Ta6W5Ru (0 0 1) [Immm], 13.6 Å thick layer | MACE-MPA-0 (machine-learned potential) | surface formation energy 2.99 J/m^2
Hf2NiP (0 1 0) [P2_1/m], 5.3 Å thick layer | r2SCAN (remark: doubtful: it includes the strain energy of another functional's geometry) | surface formation energy 2.36 J/m^2
InGa2BAs4 (0 1 0) [Cm], 3.9 Å thick layer | MACE-MPA-0 (machine-learned potential) | surface formation energy 0.33 J/m^2
Ru2RhCoAl4 (11-20) [R3m], 6.2 Å thick layer | r2SCAN (remark: doubtful: it includes the strain energy of another functional's geometry) | surface formation energy 2.46 J/m^2
NbV5W4 [P4/mmm], (110) surface, 8.6 Å film | BLYP (remark: doubtful: it includes the strain energy of another functional's geometry) | surface formation energy 2.20 J/m^2
Y6MnSn2 [P-62m], (10-10) surface, 20.9 Å film | HSE06 (remark: doubtful: it includes the strain energy of another functional's geometry) | surface formation energy 1.07 J/m^2
CaZn3Al [I4mm], (100) surface, 10.4 Å film | PET-MAD-S 1.6 (machine-learned potential) | surface formation energy 1.07 J/m^2
ErPdAsP (1 0 0) [P4/nmm], 5.8 Å thick layer | MACE-MPA-0 (machine-learned potential) | surface formation energy 1.20 J/m^2
cesium tin(IV) chloride (10-10) [P-3m1], 18.7 Å thick layer | PBEsol | surface formation energy 0.11 J/m^2
Cr2CoGe [F-43m], (110) surface, 8.1 Å film | PBEsol (remark: doubtful) | surface formation energy 2.24 J/m^2
DyRuAsO (1 0 0) [P4/nmm], 4.0 Å thick layer | SOGGA | surface formation energy 1.57 J/m^2
Ba2Cu2Cd2S5 (1 0 0) [C2/m], 13.2 Å thick layer | r2SCAN | surface formation energy 0.53 J/m^2